First-principles data

Calculations on Y7Pt2Se2 (Imm2) with r²SCAN yield an E_form of -1.30 eV atom⁻¹.

With DFT-LDA, we obtain for MoCoNi2Si5 (I-4m2) (remark: doubtful: it includes the strain energy of another functional's geometry) an E_form of -0.32 eV atom⁻¹.

Calculations on ordered Ta0.5Nb2.5Se12I (Cccm) with PET-OMat-S (machine-learned potential) yield an E_form of -0.57 eV atom⁻¹.

With r2SCAN+SOC, we obtain for BaLaTe2 (R-3m) (remark: doubtful: it includes the strain energy of another functional's geometry) an E_form of -1.94 eV atom⁻¹.

Calculations on V2CuNi (C2/m) with SevenNet-l3i5 (machine-learned potential) (remark: doubtful: it relaxed to a cell whose proportions differ from the given one's by over 8%) yield an E_form of -0.01 eV atom⁻¹.

With DFT-LDA, we obtain for Ti2NiAs (P21/m) (remark: doubtful: it includes the strain energy of another functional's geometry) an E_form of -0.74 eV atom⁻¹.

With PET-OMat-S (machine-learned potential), we obtain for Co4NiAg3 (Cmmm) an E_form of 0.41 eV atom⁻¹.

With PBEsol+D3(BJ), we obtain for MgGa2SiN4 (I-42m) (remark: doubtful: it includes the strain energy of another functional's geometry) an E_form of -1.15 eV atom⁻¹.

Calculations on ordered Sr0.5Ca0.5Ni2Sn (P-6m2) with HSE yield an E_form of -0.37 eV atom⁻¹.

Calculations on ZrVSb (I4/mmm) with r²SCAN yield an E_form of -0.54 eV atom⁻¹.

Calculations on CaMgB8 (Pmn2_1) with vdW-DF2 yield an E_form of -0.22 eV atom⁻¹.

Calculations on MgAg3In3 (R-3) with optPBE-vdW (remark: doubtful: it includes the strain energy of another functional's geometry) yield an E_form of -0.03 eV atom⁻¹.

Calculations on Fe2Co5Ni5 (C2/m) with HSE (remark: doubtful: it includes the strain energy of another functional's geometry) yield an E_form of -0.12 eV atom⁻¹.

With HSE, we obtain for KRhSe2 (R-3m) (remark: doubtful: it includes the strain energy of another functional's geometry) an E_form of -0.93 eV atom⁻¹.

With HSE, we obtain for Hf3PtCu2Zn3 (P-62m) (remark: doubtful: it includes the strain energy of another functional's geometry) an E_form of -0.38 eV atom⁻¹.

With r²SCAN, we obtain for ordered Hf0.5Ti0.5GeO4 (Imm2) an E_form of -2.67 eV atom⁻¹.